Calculated properties

formula & symmetry & system & method & remark & result \\
\hline
Mo(110)-(2×1)-O (θ = 1/2, 3-fold hollow sites) & - & Hf atom (in C12H27HfO3; bonded to 3 O, and to 2 O of the surface) of reacted Hf(OtBu)4 (split into C12H27HfO3 (on O) and C4H9O (on Mo)), adsorption density 0.55 nm⁻² & PBEsol ΔSCF on r2SCAN+rVV10 geometries & not checked against measurements; other products may be lower; less sure for a transition metal in a compound & core-level Hf 4f7/2 binding-energy shift (relative to Hf bonded to 4 O in gaseous Hf(OtBu)4, after adding the adsorbate-free surface's work function) 0.00 eV \\
Cu & Fm-3m & randomly placed Cl atoms on Cu sites, 5.8 per 100 lattice sites & LDA on PBEsol geometries & - & g(E_F), electronic density of states per atom at the Fermi level 0.28 states/(eV atom) \\
amorphous Ga-Zn mixed oxide with a molar Ga-to-Zn ratio of 1:1 & - & O atom (neighbours Ga at 1.84 Å (which has 4 O), Ga at 1.89 Å (4 O), Zn at 2.03 Å (4 O)), sample 8, generated by quenching, no defect introduced, smeared by 1 eV, energy axis anchored to the peak position measured for ZnO & LAK with a full core hole on r2SCAN geometries & not checked against measurements; a learned potential made the glass & O K-edge absorption cross section at the 1st of 3 peaks 1.26 Mb; O K-edge XAS peak cross-section (peak 2 of 3) 1.00 Mb; absolute height of the 3rd of 3 oxygen K-edge absorption peaks 0.42 Mb \\
reaction AlH3(N(CH3)3)* → AlH3* + N(CH3)3* on Ir(111) precovered with 2.5 Me-amd per nm² & - & 1.61 nm² cell, Me-amd: N,N'-dimethylacetamidinate & rev-vdW-DF2 & the barrier may be too high, as the path starts above the reactants' lowest state & Al-N bond length in the transition state (breaking bond) 2.74 Å; abs(ν_imag) at the TS, rigid slab 44 cm⁻¹; q_Bader(ads) at the TS 0.88 e; ZPE(TS) − ZPE(reactant state) -0.06 eV \\
Al2Sc & Fd-3m, No. 227 & unsupported Ø 0.8 nm nanowire with [110] axial orientation, made, 15 atoms per unit cell, composition Al10Sc5, T = 300 K, transport along the wire axis & PBEsol on rescaled r2SCAN geometries & not checked against measurements & ballistic conductance at E − E_F = -0.2 eV 2.22 G₀; ballistic conductance at E − E_F = -0.1 eV 2.10 G₀; ballistic conductance at E − E_F = +0.1 eV 1.85 G₀; ballistic conductance at E − E_F = +0.2 eV 2.85 G₀ \\
Si0.5Ge0.5(100)-2×1 with one Cl saturating the dangling bond of each dimer atom & - & etch step Cl2(g) → Cl (held as an anion, near the surface but with no covalent bond to it) + Cl (on the site's neighbour Ge and the site's own Si), with the surface's Ge-Si (the named bond) parted (the first reaction of Cl2 near the Si-Ge dimer bond of (*Ge)2(*GeCl)SiCl), near the site: one Ge that starts bonded to Cl at 2.16, Si at 2.40, Si at 2.41 and Si at 2.46 Å, 1.22 nm² cell & transition-state theory on HSE06-D3(BJ)//r2SCAN+rVV10 with a ωB97M-V cluster correction & r2SCAN+rVV10 missed its lab check on barriers; another bond may react more easily; one random arrangement of the alloy & base-10 logarithm of the reaction rate in s⁻¹ per unoccupied site, starting from the gaseous reactant at 1 Torr and 25 °C -11.2; base-10 logarithm of the reaction rate in s⁻¹ per unoccupied site, starting from the gaseous reactant at 1 Torr and 250 °C -5.3; base-10 logarithm of the reaction rate in s⁻¹ per unoccupied site, starting from the gaseous reactant at 1 Torr and 600 °C -2.1; decadic logarithm of the barrier-crossing rate constant in s⁻¹ from the adsorbed state at 25 °C -4.1; decadic logarithm of the barrier-crossing rate constant in s⁻¹ from the adsorbed state at 250 °C 2.6 \\
NaCl & Fm-3m & in shear on (111) along [11-2], other stresses relaxed & r2SCAN meta-GGA & - & modulus of rigidity at low strain 19.5 GPa \\
transition state for diffusion of B into the Si-terminated hexagonal MoSi2(10-11) surface & - & B coverage 1.4 atoms/nm², between the most stable surface site and the most stable subsurface site up to 2.15 Å deep & rev-vdW-DF2 & - & maximum host-atom displacement 1.28 Å; host deformation energy 1.39 eV \\
monoclinic Ga2O3 & - & Hf-on-Ga substitution neighboring the Ga vacancy, 4-fold O-coordinated Ga site (mean distance 1.84 Å) and 4-fold O-coordinated Ga site (mean distance 1.84 Å), total magnetic moment 1 μB for q = -1 and 0 μB for q = -2, metastable configuration for q = -2 & HISS + one-dimensional multiphonon theory with HSE06 coupling & it has rearranged away from the named sites; one charge is never the lowest (negative U); such values missed their lab check badly, and real capture can be far faster & electron capture cross section by direct multiphonon emission at room temperature for the defect in charge state -1 5.1e-20 cm² \\
gaseous Co(C2Me2)(CO)(NO) & - & name: (2-butyne)(carbonyl)(nitrosyl)cobalt & binary-encounter-Bethe (BEB) theory on G0W0 levels//ωB97X-D3(BJ) & not checked against measurements; spin-contaminated & maximum total electron ionization cross section σ_max 20.4 Å²; electron energy E_max at peak ionization cross section 89 eV \\
amorphous mixed oxide of indium, gallium and zinc in the atomic proportions 2:1:3 & - & O atom (bonded to 1 In, 1 Ga and 2 Zn at 1.85 to 2.30 Å), sample 7, generated by quenching, no defect introduced & HSE06 on r2SCAN geometries & such values missed their lab check; a learned potential made the glass & ¹⁷O quadrupolar coupling constant C_Q 1.91 MHz \\
amorphous mixed oxide of indium, gallium and zinc in the atomic proportions 3:1:1 & - & O atom (bonded to 2 In and 1 Zn; 3.82 Å from the defect) at an O vacancy (charge 0; the missing O was bonded to 3 In and 1 Zn; nearest metals In at 2.0 Å, In at 2.1 Å, Zn at 2.5 Å, In at 2.7 Å and Zn at 2.9 Å) & r2SCAN meta-GGA & not checked against measurements; a learned potential made the glass; it may ionize in a larger cell; with the core hole its sign may differ & initial-state contribution to the O 1s binding energy shift from the average over O atoms in the defect-free film 0.47 eV; initial-state O 1s core-level binding energy shift relative to the same atom in the defect-free structure 0.14 eV \\